Simulation summary

## F-terminated α-Al<sub>2</sub>O<sub>3</sub>(0001) (10.2 F/nm²), reaction Al* + 3 F* + N2H4(g) → Al vacancy + AlF3(N2H4)(g) at a top Al atom (originally bonded to 3 F and 3 O), reconstructed surface, 1.37 nm² cell
r2SCAN+rVV10 results
remark: not checked against measurements; the surface has many rebuilt forms, and lower ones may exist
ΔE<sub>overall</sub> per atom removed: 2.88 eV

## additional magnesium atom in the amorphous W<sub>2</sub>N matrix, initially placed in the largest voids and relaxed, averaged over sites
r²SCAN results
remark: not checked against measurements; a learned potential made the glass; the glass settled further at some sites; an estimate, as the glass settled further at some sites
incorporation energy with respect to bulk Mg: -0.28 eV

## hydroxylated α-cristobalite SiO<sub>2</sub>(101) (single silanols, 4.9 OH/nm²), band of the Si-O stretch of OH bonded to Si (mixed with the bend of OH bonded to Si; motion of the slab's own bonds; 5 modes per cell) at the reacting site before the step O-SiMe3* + Sn(NMe2)4 → O-Sn(NMe2)3* + SiMe3(NMe2) (earlier: SiMe3(NMe2) binds at O-H and loses NMe2 as HNMe2), cell area 1.6 nm²
PBEsol results
average interatomic distance in the bonds that stretch: 1.641 Å

## O vacancy capturing one H in amorphous Sn-Zn-O (Sn:Zn = 2:1)
r²SCAN results
remark: a learned potential made the glass; not checked against measurements
spread (1σ) over sites in the smallest single-hop diffusion barrier of H among the cations, charge state +1: 0.45 eV

## non-crystalline In–Ga–Zn oxide with [In]:[Ga]:[Zn] = 4:1:1, In atom (bonded to 5 O; 3.30 Å from the defect) at interstitial H (charge -1; as H on metal; nearest metals Zn at 1.7 Å, In at 1.8 Å, Ga at 2.8 Å, In at 3.3 Å and In at 3.4 Å)
HSE06 on r2SCAN geometries results
remark: such values missed their lab check, which had only other elements; a learned potential made the glass; usually not the lowest form at this charge; the sign means little, as η is near 1
¹¹⁵In NQCC (C_Q): 123 MHz

## gaseous TeCl, name: tellurium monochloride
binary-encounter-Bethe (BEB) theory on G0W0 levels//ωB97X-D3(BJ) results
remark: not checked against measurements
electron energy E<sub>max</sub> at peak ionization cross section: 56 eV

## polar Pca2₁ Hf<sub>0.5</sub>Zr<sub>0.5</sub>O<sub>2</sub> containing Ca on 6.25% of cation sites together with compensating O-site vacancies on 3.12% of O sites, film orientation (001), biaxial strain 0%, one Hf<sub>15</sub>Zr<sub>15</sub>Ca<sub>2</sub>O<sub>62</sub> SQS, switching path: uniform, via tetragonal
r2SCAN+rVV10 results
remark: this method missed its lab check; real films switch at far lower fields
forward-switching intrinsic E<sub>c</sub>, from the steepest gradient of the energy–polarization path: 8.2 MV/cm
intrinsic E<sub>c</sub> from the steepest slope of the path (backward): 1.7 MV/cm

## bare GaN(10-10), band of the umbrella of CH3 bonded to N (the lower in wavenumber of 2 such; one mode per cell) at the reacting site after the step SiMe3(NMe2) → SiMe3* + NMe2*, 1.0 nm² cell
rev-vdW-DF2 results
remark: not checked against measurements; the product may have lower forms
out-of-plane IR intensity per cell: 0.0 km/mol

## first-order saddle point on the gas-phase protolysis pathway from SiH<sub>2</sub>I<sub>2</sub> + CH<sub>3</sub>C(O)OH to SiHI<sub>2</sub>OC(CH<sub>3</sub>)(O) + H<sub>2</sub>, singlet PES
ωB97X-D3(BJ) results
imaginary frequency magnitude: 1060 1/cm
internuclear distance R(Si–H) of the additional bond between the two reactant fragments: 2.23 Å
Si-H Mayer bond order (extra bond between the reactants): 0.13
Hirshfeld group charge Q of the atoms originating from the first reactant: -0.16 e

## cubic BAs in F-43m, interstitial W, neutral
HSE06 (partly with r2SCAN force constants) + T-matrix and Boltzmann transport results
remark: the same calculation in r2SCAN missed its lab check; rough, as it's largely extrapolated to long waves; from a small supercell, whose images affect the defect strongly
κ<sub>L</sub> at room temperature with 1 × 10²¹ defects/cm³: 23.0 W/mK

## Y-for-Zr substitution in amorphous Zr<sub>41</sub>Si<sub>11</sub>N<sub>48</sub>, average over sites
r²SCAN results
remark: not checked against measurements; a learned potential made the glass; some hops don't start from their lowest state; some hops differ from the host atom's; sites were chosen for an easy hop of the host's atom
binding energy with an adjacent zirconium vacancy, positive when binding is favorable: 0.09 eV
relative activation energy for vacancy hopping vs Zr (barrier difference less binding): -0.63 eV

## monoclinic ZrO2 in P21/c, C on O's site next to Sc on Zr's site, charge +1, spin 1, on the O site with 3 Zr at a mean 2.09 Å, about C1 symmetry, nucleus: Zr with 6 O at 2.10 to 2.23 Å and 1 C at 2.37 Å, 2.37 Å from the atom with the most spin
r2SCAN on HSE06 geometries results
remark: the isotropic part lacks core polarization; in a test radical the isotropic part was over 25% off the all-electron value
axial hyperfine parameter b of ⁹¹Zr (defined by A∥ = a + 2b): -5.75 MHz

## In-Ga-O in the amorphous phase (In:Ga at. ratio 1:2), Ga atom (neighbours O at 1.79, 1.89 and 1.90 Å; H at 1.53 Å; nearest metal Ga at 3.06 Å; 1.53 Å from the defect) at interstitial H (charge -1; as H on metal; nearest metals Ga at 1.5 Å, Ga at 1.9 Å, Ga at 2.8 Å, In at 3.0 Å and Ga at 3.1 Å)
LAK on r2SCAN geometries results
remark: such values missed their lab check; a learned potential made the glass; usually not the lowest form at this charge
gallium-71 quadrupolar coupling C_Q: -31.7 MHz
asymmetry η<sub>Q</sub> of the quadrupole coupling tensor: 0.36

## Ni3Al in Pm-3m, I trapped at a vacancy of Al, I next to 12 Ni, including the vacancy's formation, I taken from I2 gas, removed Al referred to the pure element
r²SCAN results
remark: not checked against measurements; run without spin, though r2SCAN would give the crystal moments
solution energy without ZPE correction: 3.87 eV
ZPE-corrected solution energy: 3.89 eV

## cubic copper in Fm-3m, randomly distributed Rh_Cu substitutional defects, concentration of 2.9 per 100 host sites, no thermal vibrations, isotropic average
r2SCAN + Kubo-Greenwood on PBEsol geometries results
residual electrical resistivity: 9.4 uOhm cm
ρ<sub>res</sub>/c (c = defect concentration): 3.3 μΩ cm per % of sites

## hydroxylated m-HfO<sub>2</sub>(001) (7.6 bridging OH nm⁻²), etch step *Hf + *OH + HF(g) + HF(g) → *Hf-F + HF(g) + H2O(g) (HF turning OH into H2O, with a second HF as the proton's relay), 1.06 nm² surface cell
ωB97M-V//r2SCAN+rVV10 results
remark: not checked against measurements; a better way to the gas may need less; no saddle was found; the barrier from the intact adsorbed state is unknown
overall activation energy with desorption included, taken as the largest climb from any state to a later one: 1.95 eV